Simulation summary

FeCoNi2B2 [Fmm2, No. 42], [100]–[010] shear strain: +2.25% by DFT-LDA -> DOS within ~0.2 eV of EF 0.873 states/eV per atom, spin polarization near the Fermi level -40.48 %, largest atomic spin magnetic moment 2.223 Bohr magnetons
IrPtAgAl [P4mm, No. 99], constrained to the CoPtAgAl lattice by SCAN -> DOS within ~0.2 eV of EF 0.490 states/eV per atom, Fermi velocity averaged over the Fermi surface 5.556 10⁵ m/s
FePtPdNi [Pmmm], +2% uniaxial strain along [001], other dimensions held by optB86b-vdW -> DOS within ~0.2 eV of EF 0.918 states/eV per atom, Fermi velocity averaged over the Fermi surface 2.837 10⁵ m/s, spin polarization near the Fermi level -60.49 %, largest atomic spin magnetic moment 3.175 Bohr magnetons
Hf2Nb2VC5 [R3m] by LAK -> DOS within ~0.2 eV of EF 0.325 states/eV per atom
CSi9 [R3m] by DFT (PBE) -> DOS within ~0.2 eV of EF 0.049 states/eV per atom
TiNb2N3 [I4/mmm, No. 139] by DFT (PBEsol) -> DOS within ~0.2 eV of EF 0.464 states/eV per atom
SnPb5 [I-4m2, No. 119], under an applied pressure of 1 GPa by MS2 -> DOS within ~0.2 eV of EF 0.216 states/eV per atom
layered perovskite Sr2RuO4 [I4/mmm, No. 139], (001) in-plane biaxial strain of -2.4% by DFT (PBE) -> DOS within ~0.2 eV of EF 0.423 states/eV per atom, half-trace of the in-plane stress tensor (compression negative) -8.957 GPa
B2 IrAl [Pm-3m, No. 221] by LAK (remark: doubtful) -> DOS within ~0.2 eV of EF 0.194 states/eV per atom
Ba3Ca [P63/mmc] by DFT-LDA -> DOS within ~0.2 eV of EF 1.768 states/eV per atom
Ti2HfMoC4 [C2/m] by DFT-LDA -> DOS within ~0.2 eV of EF 0.338 states/eV per atom
Au3Cd [Fm-3m, No. 225] by TPSS -> DOS within ~0.2 eV of EF 0.276 states/eV per atom
Fe2Sb [P4/nmm, No. 129], constrained to the Fe2As lattice by WC -> DOS within ~0.2 eV of EF 0.929 states/eV per atom, spin polarization near the Fermi level -27.04 %, largest atomic spin magnetic moment 1.610 Bohr magnetons
Pb2GaVO6 [P4/mmm, No. 123], under an applied pressure of 12 GPa by vdW-DF-cx (remark: doubtful: the k-mesh, or the interpolation on it, may be too coarse) -> DOS within ~0.2 eV of EF 0.071 states/eV per atom
MnP-type PtGe, uniaxial strain ∥ [010]: +2% by DFT (PBE) -> DOS within ~0.2 eV of EF 0.284 states/eV per atom, energy relative to the unstrained structure 2.377 meV/atom, σ (uniaxial, tension positive) 2.078 GPa
Mn3FeP4 [Pm] by AM05 -> DOS within ~0.2 eV of EF 0.721 states/eV per atom, spin polarization near the Fermi level -42.59 %, largest atomic spin magnetic moment 1.365 Bohr magnetons
FeCoNi [Imm2], +1% uniaxial strain along [010], other dimensions held by DFT (PBEsol) -> DOS within ~0.2 eV of EF 1.119 states/eV per atom, Fermi velocity averaged over the Fermi surface 2.496 10⁵ m/s, spin polarization near the Fermi level -67.40 %, largest atomic spin magnetic moment 2.526 Bohr magnetons, energy relative to the unstrained structure 1.003 meV/atom, σ (uniaxial, tension positive) 2.916 GPa
LuNbSi2 [Pmc21, No. 26], constrained to the ScNbSi2 lattice by DFT (PBE) -> DOS within ~0.2 eV of EF 0.239 states/eV per atom
AgPd2Sn [F-43m] by DFT (PBE) -> DOS within ~0.2 eV of EF 0.411 states/eV per atom, Fermi velocity averaged over the Fermi surface 8.896 10⁵ m/s
TiSi [Cmmm, No. 65], uniaxial strain ∥ [001]: -0.8% by DFT (PBEsol) -> DOS within ~0.2 eV of EF 0.572 states/eV per atom, energy relative to the unstrained structure 0.471 meV/atom, σ (uniaxial, tension positive) -1.381 GPa
Ni4AgCuSn2 [R-3m, No. 166], (10-10) in-plane biaxial strain of -0.75% by DFT (PBEsol) -> DOS within ~0.2 eV of EF 0.582 states/eV per atom
ReSTe [R3m, No. 160] by SCAN -> DOS within ~0.2 eV of EF 0.736 states/eV per atom, Fermi velocity averaged over the Fermi surface 3.208 10⁵ m/s
Fe3Co2 [I4/mmm, No. 139] by DFT (PBEsol) -> DOS within ~0.2 eV of EF 0.702 states/eV per atom, spin polarization near the Fermi level -59.54 %, largest atomic spin magnetic moment 2.683 Bohr magnetons
YbCrMnBi2 [P3m1, No. 156], (0001) in-plane biaxial strain of +3% by DFT (PBE) (remark: 4f moments left out) -> DOS within ~0.2 eV of EF 0.522 states/eV per atom, spin polarization near the Fermi level -50.36 %, largest atomic spin magnetic moment 3.957 Bohr magnetons, energy relative to the unstrained structure 7.672 meV/atom, half-trace of the in-plane stress tensor (compression negative) 1.539 GPa